DFT results

C14H12N2O3 (space group P-1, #2); r2SCAN+rVV10; effective hole mass along a direction 11° from the a axis: 9.7 mₑ; m_h* (7° from b): 20 mₑ
Cs3KCd2Sn2 (space group Pm); r2SCAN; hole mass m_h at 7 degrees from [10−1]: 1.5 mₑ; b-axis hole mass m_h,b: 2.9 mₑ; hole mass m_h at 11 degrees from [101]: 3.9 mₑ
Hg2ReBr8 (space group C2/m); r2SCAN+rVV10; hole mass m_h at 5 degrees from [101]: 1.1 mₑ; b-axis hole mass m_h,b: 14 mₑ; effective hole mass along a direction tilted 24° from the normal to the a–b plane: 27 mₑ
Ag8GeTe6 (space group P1, #1); r2SCAN+rVV10; hole mass m_h at 4 degrees from [101]: 0.19 mₑ; hole mass m_h at 13 degrees from [011]: 0.47 mₑ; hole mass m_h at 12 degrees from [110]: 1.2 mₑ
C10H8CdN6Se2 (space group P21/c, #14); r2SCAN+rVV10; hole effective mass m_h* at 3° from [001]: 1.9 mₑ; b-axis hole mass m_h,b: 2.1 mₑ; hole effective mass at 3° from the normal to the bc plane: 6.9 mₑ
PdGaF6 (space group P-1, #2); r2SCAN; hole mass m_h at 16 degrees from [1−11]: 2.7 mₑ; m_h* (17° from b): 7.3 mₑ; hole mass m_h at 5 degrees from [10−1]: 18 mₑ
RbTlAgF6 (space group C2, #5); r2SCAN; effective hole mass along a direction 5° from the a axis: 7.4 mₑ
YbAgO2 (space group R-3m); r2SCAN; basal-plane hole effective mass: 1.9 mₑ; hole effective mass along the c axis: 7.5 mₑ
CsScGe2Br8 (space group P-3, #147); r2SCAN+rVV10; basal-plane hole effective mass: 1.3 mₑ; hole effective mass along the c axis: 4.5 mₑ
RaMn2O(PO4)2 (space group C2); r2SCAN+U; a-axis hole mass m_h,a: 10 mₑ; b-axis hole mass m_h,b: 27 mₑ
C9H15ClN2O3 (space group P21); r2SCAN+rVV10; a-axis hole mass m_h,a: 2.7 mₑ; b-axis hole mass m_h,b: 4.0 mₑ
Tl3BiS3 (space group P21/m, #11); r2SCAN+rVV10; effective hole mass along a direction tilted 2° from the normal to the a–b plane: 0.48 mₑ; effective hole mass at right angles to that direction: 0.28 mₑ